compound & symmetry & case & theory & remark & result & experimental value \\
\hline
In4TeS3 & - & sheet & HSE06 & doubtful: it includes the strain energy of another functional's geometry & ΔE_mix vs. isostructural 2D InS and 2D InTe 7.391 meV/atom & - \\
Ti3NbN4 & R-3m & - & LDA & - & formation enthalpy -2.00 eV per atom & - \\
orthorhombic Sb2Se3 & Pnma & - & HSE06@PBE & - & computed minimum direct band gap 1.251 eV & smallest direct gap = 1.22 eV \\
SnGeO4 & Cmmm & - & PBE & - & computed largest energy gap near the Fermi level 0.629 eV; computed electronic gap between occupied and empty levels 0.629 eV & - \\
SnSi6C7 & R3m & - & GFN1-xTB (tight binding) & - & bulk modulus B 201 GPa & - \\
Ta4N4Se3S & I4mm & - & PET-OMat-S (machine-learned potential) & - & Voigt–Reuss–Hill shear modulus 73.36 GPa; E_VRH 193.3 GPa; highest Γ-point phonon frequency of the simulation cell 706.4 cm⁻¹; energy of mixing ΔE_mix (reference states: TaNS and TaNSe, both in space group P4/nmm) 7.846 meV/atom; Poisson's ratio (Hill) 0.317; longitudinal acoustic velocity (polycrystalline average) 5.117 km/s & - \\
BaHg & Pm-3m & (110) surface, 14.4 Å film & PW91 & - & electronic DOS in a window of about ±0.2 eV centered on the Fermi energy 0.808 states/eV per atom & - \\
alpha-GeTe & - & (11-20) surface, film thickness 10.4 Å & PBEsol & - & surface energy per unit area 0.40 J m⁻² & - \\
In2AlP2Sb & P3m1 & Se_P defect (next to 1 Al and 3 In), 1 of 8 replaced & PBE+D4 & - & electronic DOS in a window of about ±0.4 eV centered on the Fermi energy 0.185 states/eV per atom & - \\
K2AgSb & Cmcm & - & SCAN & doubtful: it includes the strain energy of another functional's geometry & formation enthalpy -0.47 eV per atom & - \\
hcp Li & P63/mmc & (0001) surface, 7.6 Å film & PBE & - & mean nearest-neighbor separation 2.984 Å; film thickness (nucleus to nucleus) 4.830 Å; smallest interatomic separation 2.984 Å & - \\
AgAl3 & C2/m & (001) surface, 14.4 Å film & PBEsol & - & WF 4.17 eV & - \\
ZrSi & P6_3/mmc & - & PBEsol & - & average band velocity magnitude at EF 3.980 10⁵ m/s & - \\
C49 TiSi2 & Cmcm & neutral V_Si defect (8-fold site), 30-atom supercell & r2SCAN & - & average outward breathing displacement of the defect's nearest neighbours -0.016 Å; max. displacement of host atoms 0.086 Å & - \\
PtS2 & P-3m1 & sheet, 1 layer & PBE+D3(BJ) & - & cleavage energy 0.57 J m⁻² & - \\
Bi2Sb2SeTe5 & Pm & ultrathin sheet, N = 2 layers & HSE06@PBE & doubtful & electron affinity 4.41 eV & - \\
Li2CoNiO4 & Imma & - & PBEsol & - & electronic DOS in a window of about ±0.4 eV centered on the Fermi energy 0.302 states/eV per atom; spin polarisation of the electronic states near the Fermi level 66.81 %; max. atomic spin moment ms 0.795 Bohr magnetons & - \\
zinc-blende AlAs & - & (1 1 0) surface, film thickness 14.1 Å & r2SCAN+D3(BJ) & doubtful: it includes the strain energy of another functional's geometry & surface energy per unit area 1.01 J m⁻² & - \\
TiS2 & P-3m1 & neutral H_i defect, 27-atom cell, S-rich growth conditions & PET-OMAD-S (machine-learned potential) & doubtful: it includes the strain energy of another functional's geometry & E_form 0.16 eV & - \\
NbW2MoS8 & P3m1 & neutral Mo_W defect (site 1 of 2), 36-atom cell, μi = μi(pure element) & PBE+D3(BJ) & - & E_form -0.18 eV & - \\
YScAlN3 & P3m1 & - & HSE06 & - & computed E_gap 1.26 eV & - \\
B1 ZrN & - & (0 0 1) surface, film thickness 6.8 Å & PBEsol & - & surface energy per unit area 1.61 J m⁻² & - \\
La5Sn3Cl & P63/mcm & - & WC & - & electronic DOS in a window of about ±0.4 eV centered on the Fermi energy 0.810 states/eV per atom & - \\
MgGeN2 & P3m1 & (11-20) surface, 9.6 Å film & MS2 & - & valence band maximum below the vacuum level 4.91 eV & - \\